* bare Cu(111), H2O adsorbed on a full inhibitor layer of 1,2,4-triazole (bound by triazole → C2H2N3* + ½ H2; 5.4 per nm²), 1.48 nm² cell: rev-vdW-DF2//r2SCAN+rVV10 (remark: r2SCAN+rVV10 missed its lab check on layers' densities and losses; includes a rearrangement of the surface) E_ads of the molecule (negative = bound) -0.17 eV
* H-passivated Si(110) with a single H bonded to every outermost Si atom, reaction Si-H* + Hf(NEtMe)4 → Si-NEtMe* + HfH(NEtMe)3 (Hf(NEtMe)4 = tetrakis(ethylmethylamido)hafnium), 10 Pa gas pressure, 1.25 nm² cell: transition-state theory on r2SCAN+rVV10 (remark: this method missed its lab check on sticking probabilities; crowded by its periodic images; from a constrained structure, not a true saddle; with estimated vibrations) log10 of the net rate per site in s⁻¹ at 150 °C, ignoring competing reactions -12.1, log10 of the net rate per site in s⁻¹ at 250 °C, ignoring competing reactions -10.3, log10 of the net rate per site in s⁻¹ at 350 °C, ignoring competing reactions -9.1, log10 of the net rate per site in s⁻¹ at 450 °C, ignoring competing reactions -8.2
* pristine TiN(100), bis(ethylcyclopentadienyl)ruthenium adsorbed on a full inhibitor layer of pyrrole (bound by pyrrole → C4H4N* + ½ H2; 3.9 per nm²), 1.78 nm² of surface per supercell: r2SCAN+rVV10 (remark: its electronic state is in doubt) d_min(H_molecule–C_inhibitor) 2.62 Å, precursor Ru height above the top non-hydrogen atom of the undisturbed layer 2.0 Å, adsorbate net charge from Bader analysis 0.01 e
* bare tungsten(110), reaction HfCp2Cl2 → C10H9Cl2Hf* + H* (by C-H scission; HfCp2Cl2 = dichlorobis(cyclopentadienyl)hafnium) at a full inhibitor layer of butanethiol (bound by BuSH → C4H9S* + ½ H2; 6.1 per nm²), 10 Pa gas pressure, 1.48 nm² cell: transition-state theory on rev-vdW-DF2//r2SCAN+rVV10 (remark: not checked against measurements; from a constrained structure, not a true saddle; the inhibitors move aside, over an unknown barrier; with estimated vibrations) log10 of the first-order rate constant for reaction of the adsorbed species, in s⁻¹, at 250 °C -56.2
* bare platinum(111), HfCl4 adsorbed on a full inhibitor layer of butylphosphonic acid (bound by BuPO3H2 → PC4H10O3* + ½ H2; 4.8 per nm²), less one molecule per cell,, 10 Pa gas pressure, 1.67 nm² cell: transition-state theory on r2SCAN+rVV10 (remark: not checked against measurements; the reference layer relaxed to a lower form; with estimated vibrations) log10 θeq of the intact molecule at 250 °C, neglecting reactions 0.0
* amorphous Si3N4, surface groups: 4.3 NH2/nm² + 4.3 NH/nm², reaction N-H* + Ru(EtCp)2 → N-Ru(EtCp)* + EtCpH (Ru(EtCp)2 = bis(ethylcyclopentadienyl)ruthenium) at a full inhibitor layer of (3-aminopropyl)triethoxysilane (bound by APTES → SiC9H22NO3* + H*; 1.7 per nm²), less one molecule per cell,, 1.16 nm² of surface per supercell: optB88-vdW//r2SCAN+rVV10 (remark: not checked against measurements; an unconfirmed saddle; its edge-sharing tetrahedra may be unusually reactive; one patch of a glass that a learned potential made; the slab has a lower form) energy of the transition state with respect to the separated reactants 0.97 eV, reaction barrier from the adsorbed state 2.48 eV, ΔETS, inhibited minus uninhibited surface, each at its best site -0.32 eV
* bare Mo(110), reaction Mo(CO)6 → Mo(CO)6* (between the inhibitors) at a full inhibitor layer of iodoethane (bound by EtI → C2H5* + I*; 2.6 per nm²), less one molecule per cell,, 1.54 nm² cell: r2SCAN+rVV10 (remark: not checked against measurements; the inhibitors move aside, over an unknown barrier; the top is only an upper limit; the top may be a constrained point on the way into the layer) energy of the transition state with respect to the separated reactants -1.18 eV
* bare ruthenium(10-10), reaction [C5H14NSi]* + HfCl4 → Cl* + [C5H14NSi]HfCl3* at a full inhibitor layer of (dimethylamino)trimethylsilane (bound by SiMe3(NMe2) → SiC5H14N* + ½ H2; 2.2 per nm²), 0.92 nm² of surface per supercell: rev-vdW-DF2//r2SCAN+rVV10 (remark: not checked against measurements; from a constrained structure, not a true saddle; its electronic state is in doubt; r2SCAN+rVV10's magnetism here may be an artefact) energy of the transition state with respect to the separated reactants -0.30 eV, reaction barrier from the adsorbed state 0.41 eV
* dried a-SiO2 with strained, exposed Si sites and 1.4 free OH/nm², H2 adsorbed on a full inhibitor layer of aniline (bound by aniline → C6H6N* + H*; 1.4 per nm²), 1.45 nm² of surface per supercell: r2SCAN+rVV10 (remark: one patch of a glass that a learned potential made; the slab has a lower form) change in the surface-normal dipole moment per cell on adsorption, positive if its positive end is on the vacuum side 0.00 e Å, zero-point correction to the adsorption energy, ΔE_ZPE 0.06 eV, adsorption entropy from harmonic vibrational frequencies at 250 °C and 1 bar -78 J/(mol K)
* amorphous MoO3 with 4.1 OH/nm² (model of the native oxide on Mo), reaction [C4H9O3P]H* + Ru(EtCp)2 → [C4H9O3P]Ru(EtCp)* + EtCpH (Ru(EtCp)2 = bis(ethylcyclopentadienyl)ruthenium) at a full inhibitor layer of butylphosphonic acid (bound by BuPO3H2 + OH* → PC4H10O3* + H2O; 3.4 per nm²), less one molecule per cell,, 10 Pa gas pressure, 1.46 nm² cell: transition-state theory on HSE06-D3(BJ)//r2SCAN+rVV10 (remark: not checked against measurements; its electronic state is in doubt; may be too low, as electrons probably enter the slab's coarsely sampled conduction band; one patch of a glass that a learned potential made; the reference layer relaxed to a lower form; with estimated vibrations) Ea,des of the gaseous product at 250 °C (Arrhenius) 1.53 eV, decadic logarithm of the rate constant for release of the gaseous product from the surface in s⁻¹ at 250 °C 3.9
* OH-terminated wz-CoO(0001), 5.7 bridge-bonded OH per nm², a model for cobalt's native oxide, reaction MoO2Cl2 → MoO2Cl* + Cl* at a full inhibitor layer of aniline (bound by aniline + OH* → C6H6N* + H2O; 3.6 per nm²), less one molecule per cell,, 10 Pa gas pressure, 1.40 nm² cell: transition-state theory on rev-vdW-DF2//r2SCAN+rVV10 (remark: not checked against measurements; from a constrained structure, not a true saddle; its electronic state is in doubt; other bonds change too; the constraint may raise the top; this method nearly closes the oxide's gap; with estimated vibrations) log10 of the net rate per site in s⁻¹ at 250 °C, ignoring competing reactions 4.2, log10 of the net rate per site in s⁻¹ at 400 °C, ignoring competing reactions 4.1, log10 of the net rate per site in s⁻¹ at 550 °C, ignoring competing reactions 3.1
* H-terminated Ge(100)-(2×1), one H per surface dimer atom, reaction Si2H6 → SiH3* + SiH3*, 1.28 nm² of surface per supercell: r2SCAN+rVV10 (remark: this method missed its lab check on barriers; a lower path may exist) reaction barrier from the adsorbed state 2.48 eV, energy of the transition state with respect to the separated reactants 2.11 eV